Calculated properties

[transition-state theory on RPBE//r2SCAN+rVV10] amorphous SiO₂ surface with an OH density of 4.1 nm⁻², reaction O-H* + O-Ru(C5H5)* → (O)2Ru* + CpH (later ligand exchange; following O-H* + RuCp2 → O-Ru(C5H5)* + CpH; the grafted Ru is bonded to one O and one OH of the surface), 1.45 nm² slab cell (remark: r2SCAN+rVV10 missed its lab check on barriers; a spin crossing wasn't calculated; may be largely strain; one patch of a glass that a learned potential made; the products lie above the transition state): log10 of the rate constant of crossing the barrier in s⁻¹ (100 °C) = -2.4, log10 of the rate constant of crossing the barrier in s⁻¹ (200 °C) = 0.8, log10 of the rate constant of crossing the barrier in s⁻¹ (300 °C) = 2.9, log10 of the rate constant of crossing the barrier in s⁻¹ (400 °C) = 4.4
[transition-state theory on rev-vdW-DF2//r2SCAN+rVV10] otherwise H-passivated Si(001)-2×1 surface with rebonded SB steps, reaction Si3H8(g) → Si2H5* + SiH3* (dissociative adsorption) at two neighbouring rebonded atoms at a step's foot (bare Si and bare Si), 4.73 nm² slab cell (remark: r2SCAN+rVV10 missed its lab check on barriers; a barrierless path may exist): log10 of the rate constant of crossing the barrier in s⁻¹ (from the adsorbed state, 800 °C) = 11.8, log10 of the rate constant of crossing the barrier in s⁻¹ (from the adsorbed state, 1000 °C) = 11.9